Computed values

Calculations on an As_Te center (9-fold site) in WSnS2Te2 (Cm, #8) (substitution level 1/12) with PET-MAD-S 1.6 (machine-learned potential) (remark: doubtful: it includes the strain energy of another functional's geometry) yield a substitution energy of 0.30 eV. Calculations on the (110) surface of Heusler UNi2Sn (4.5 Å thick film) with PBEsol+SOC yield a net magnetic moment of 0.37 μB per atom. Calculations on SrMgZn (P-6m2, #187) with r2SCAN yield a bulk modulus of 28 GPa. Calculations on a neutral V_La center in LaAuAs (P3m1, #156) (supercell of 27 atoms) with r2SCAN yield a density of states within about 0.4 eV of the Fermi level of 0.428 states/eV per atom.